Simulation summary

- aminated m-HfO₂(001) (3.8 μ-NH₂ and 3.8 μ-OH per nm²), reaction O-H* + HfCl4 → O-HfCl3* + HCl at a full inhibitor layer of aniline (bound by aniline + NH2* → C6H6N* + NH3; 3.8 per nm²), less one molecule per cell,, lateral cell area 1.06 nm², under 10 Pa of gas: transition-state theory on rev-vdW-DF2//r2SCAN+rVV10 (remark: not checked against measurements; from a constrained structure, not a true saddle; the products lie above the transition state; the slab has a lower form; with estimated vibrations) Arrhenius activation energy of the reaction from the adsorbed state (250 °C) 0.94 eV, log10 of the rate constant of the reaction from the adsorbed state in s⁻¹ (250 °C) 4.6, log10 of the reaction probability per collision (250 °C) -0.1
- a-Si₃N₄ slab terminated by NH₂ (4.3 nm⁻²) and NH (4.3 nm⁻²), reaction N-H* + Al(iBu)3 → N-Al(iBu)2* + isobutane (Al(iBu)3 = triisobutylaluminium), lateral cell area 2.33 nm², under 10 Pa of gas: transition-state theory on ωB97M-V//r2SCAN+rVV10 (remark: r2SCAN+rVV10 missed its lab check on sticking probabilities; a lower path may exist; its edge-sharing tetrahedra may be unusually reactive; one patch of a glass that a learned potential made; the slab has a lower form) Arrhenius activation energy of the reaction from the adsorbed state (250 °C) 1.23 eV, log10 of the rate constant of the reaction from the adsorbed state in s⁻¹ (250 °C) -1.1, log10 of the reverse rate constant in s⁻¹ (250 °C) -9.4, log10 of the reaction probability per collision (250 °C) -2.0
- clean (111) surface of platinum, reaction Ru(acac)3 → Ru(acac)2* + acac* (Ru(acac)3 = tris(acetylacetonato)ruthenium), lateral cell area 1.67 nm², under 10 Pa of gas: transition-state theory on optB88-vdW//r2SCAN+rVV10 (remark: r2SCAN+rVV10 missed its lab check on sticking probabilities; a higher saddle may lie on the way; its electronic state is in doubt; the adsorbed molecule has a nearly broken bond; the saddle may be that of another motion) Arrhenius activation energy of the reaction from the adsorbed state (250 °C) 0.91 eV, log10 of the rate constant of the reaction from the adsorbed state in s⁻¹ (250 °C) 3.4, log10 of the forward rate per site in s⁻¹, ignoring the reverse reaction (250 °C) 3.3
- clean (110) surface of tungsten, reaction C4H4N* + H2 → pyrrole + H* at a full inhibitor layer of pyrrole (bound by pyrrole → C4H4N* + ½ H2; 4.7 per nm²), lateral cell area 1.48 nm², under 10 Pa of gas: transition-state theory on optB88-vdW//r2SCAN+rVV10 (remark: r2SCAN+rVV10 missed its lab check on layers' densities and losses; a barrierless path may exist; a lower path may exist; the saddle may be that of another motion) Arrhenius activation energy of the reaction from the adsorbed state (250 °C) 1.08 eV, log10 of the rate constant of the reaction from the adsorbed state in s⁻¹ (250 °C) 3.4, log10 of the reverse rate constant in s⁻¹ (250 °C) -4.0, log10 of the reaction probability per collision (250 °C) -12.2
- clean TiN(100) surface, reaction Ru(tmm)(CO)3 → Ru(tmm)(CO)2* + CO* (Ru(tmm)(CO)3 = tricarbonyl(trimethylenemethane)ruthenium) at a full inhibitor layer of phenylphosphonic acid (bound by PhPO3H2 → PC6H6O3* + ½ H2; 4.5 per nm²), less one molecule per cell,, lateral cell area 1.78 nm², under 10 Pa of gas: transition-state theory on rev-vdW-DF2//r2SCAN+rVV10 (remark: not checked against measurements; a higher saddle may lie on the way; from a constrained structure, not a true saddle; with estimated vibrations) Arrhenius activation energy of the reaction from the adsorbed state (250 °C) 2.83 eV, log10 of the rate constant of the reaction from the adsorbed state in s⁻¹ (250 °C) -16.0, log10 of the reverse rate constant in s⁻¹ (250 °C) -9.7, log10 of the reaction probability per collision (250 °C) -30.0
- hydroxylated (0001) surface of hexagonal La₂O₃ with 10.0 OH groups per nm², reaction [C4H9S]* + MoCl5 → Cl* + [C4H9S]MoCl4 at a full inhibitor layer of butanethiol (bound by BuSH + OH* → C4H9S* + H2O; 5.8 per nm²), lateral cell area 1.20 nm², under 10 Pa of gas: transition-state theory on r2SCAN+rVV10 (remark: not checked against measurements; a higher saddle may lie on the way; an unconfirmed saddle; the slab has a lower form; the surface has many forms, and lower ones may exist; with estimated vibrations) Arrhenius activation energy of the reaction from the adsorbed state (400 °C) 2.78 eV, log10 of the prefactor of the reaction from the adsorbed state in s⁻¹ (400 °C) 11.5, log10 of the rate constant of the reaction from the adsorbed state in s⁻¹ (400 °C) -9.4, log10 of the reaction probability per collision (400 °C) -23.0
- Ge(100)-2×1:H, with a single H on every dimer atom, reaction Ge-H* + HfCl4 → Ge-Cl* + HfHCl3, lateral cell area 1.28 nm², under 10 Pa of gas: transition-state theory on ωB97M-V//r2SCAN+rVV10 (remark: r2SCAN+rVV10 missed its lab check on sticking probabilities) Arrhenius activation energy of the reaction from the adsorbed state (250 °C) 1.37 eV, log10 of the rate constant of the reaction from the adsorbed state in s⁻¹ (250 °C) -1.0, log10 of the reverse rate constant in s⁻¹ (250 °C) 9.6, log10 of the reaction probability per collision (250 °C) -11.9
- a-SiO₂ with a surface OH coverage of 4.1 per nm², reaction O-H* + TiBr4 → O-TiBr3* + HBr at a full inhibitor layer of (dimethylamino)trimethylsilane (bound by SiMe3(NMe2) + H* → SiC3H9* + C2H7N; 2.8 per nm²), less one molecule per cell,, lateral cell area 1.45 nm², under 10 Pa of gas: transition-state theory on ωB97M-V//r2SCAN+rVV10 (remark: not checked against measurements; one patch of a glass that a learned potential made; the slab has a lower form; with estimated vibrations) Arrhenius activation energy of the reaction from the adsorbed state (400 °C) 0.77 eV, log10 of the rate constant of the reaction from the adsorbed state in s⁻¹ (400 °C) 7.1, log10 of the reverse rate constant in s⁻¹ (400 °C) 8.2, log10 of the reaction probability per collision (400 °C) -6.4
- bare Cu(111), reaction [C4H9S]* + AlEt3 → Et* + [C4H9S]AlEt2 (AlEt3 = triethylaluminium) at a full inhibitor layer of butanethiol (bound by BuSH → C4H9S* + ½ H2; 6.1 per nm²), 1.48 nm² cell, gas at 10 Pa: transition-state theory on rev-vdW-DF2//r2SCAN+rVV10 (remark: not checked against measurements; a higher saddle may lie on the way; a surface atom is drawn up, over an unknown barrier; an inhibitor lifts off the surface, over an unknown barrier; an unconfirmed saddle; with estimated vibrations) Arrhenius activation energy of the reaction from the adsorbed state (250 °C) 1.83 eV, log10 of the rate constant of the reaction from the adsorbed state in s⁻¹ (250 °C) -5.1, log10 of the reverse rate constant in s⁻¹ (250 °C) 9.5, log10 of the reaction probability per collision (250 °C) -19.3
- clean TiC(100) surface, reaction Hf(NEtMe)4 → Hf(NEtMe)3* + NEtMe* (Hf(NEtMe)4 = tetrakis(ethylmethylamido)hafnium), lateral cell area 1.21 nm², under 10 Pa of gas: transition-state theory on r2SCAN+rVV10 (remark: this method missed its lab check on sticking probabilities; a higher saddle may lie on the way; crowded by its periodic images) Arrhenius activation energy of the reaction from the adsorbed state (250 °C) 1.01 eV, log10 of the prefactor of the reaction from the adsorbed state in s⁻¹ (250 °C) 13.9, log10 of the rate constant of the reaction from the adsorbed state in s⁻¹ (250 °C) 4.2, log10 of the reverse rate constant in s⁻¹ (250 °C) 4.8, log10 of the forward rate per site in s⁻¹, ignoring the reverse reaction (250 °C) 3.8
- clean (0001) surface of ruthenium, reaction HfCl4 → HfCl3* + Cl* at a full inhibitor layer of 1,3-diisopropylimidazol-2-ylidene (bound by IiPr → C9H15N2* + ½ H2; 1.9 per nm²), lateral cell area 1.57 nm², under 10 Pa of gas: transition-state theory on optB88-vdW//r2SCAN+rVV10 (remark: not checked against measurements; an unconfirmed saddle; the inhibitors move aside, over an unknown barrier; with estimated vibrations) Arrhenius activation energy of the reaction from the adsorbed state (250 °C) 1.57 eV, log10 of the rate constant of the reaction from the adsorbed state in s⁻¹ (250 °C) -3.1, log10 of the reverse rate constant in s⁻¹ (250 °C) -2.2, log10 of the reaction probability per collision (250 °C) -14.8
- amorphous WO₃ with 4.1 × 10¹⁴ OH/cm² (model of W native oxide), reaction O-H* + Mo(MeCp)(CO)2(NO) → O-Mo(CO)2(NO)* + MeCpH (Mo(MeCp)(CO)2(NO) = dicarbonyl(methylcyclopentadienyl)(nitrosyl)molybdenum), lateral cell area 1.46 nm², under 10 Pa of gas: transition-state theory on r2SCAN+rVV10 (remark: this method missed its lab check on sticking probabilities; a lower path may exist; one patch of a glass that a learned potential made) Arrhenius activation energy of the reaction from the adsorbed state (250 °C) 0.79 eV, log10 of the prefactor of the reaction from the adsorbed state in s⁻¹ (250 °C) 12.6, log10 of the rate constant of the reaction from the adsorbed state in s⁻¹ (250 °C) 5.0, log10 of the reverse rate constant in s⁻¹ (250 °C) 8.2, log10 of the reaction probability per collision (250 °C) -5.6